With transition-state theory on optB88-vdW//r²SCAN+rVV10, we obtain for the reaction O-H* + HfI4 → O-HfI3* + HI at a full inhibitor layer of acetic acid (bound by AcOH + OH* → C2H3O2* + H2O; 3.4 per nm²), less one molecule per cell, on amorphous SiO2 surface bearing 4.1 OH groups per nm² (1.45 nm² cell, gas at 10 Pa) (remark: not checked against measurements; an unconfirmed saddle; one patch of a glass that a learned potential made; the slab has a lower form; with estimated vibrations) an Arrhenius activation energy for reaction from the adsorbed state (250 °C) of 0.46 eV, a common logarithm of the forward reaction rate coefficient (per second, from the adsorbed state) at 250 °C of 8.7, a log10 of the backward rate constant (s⁻¹) at 250 °C of 8.9 and a base-10 logarithm of the reactive sticking coefficient, 250 °C of 0.0.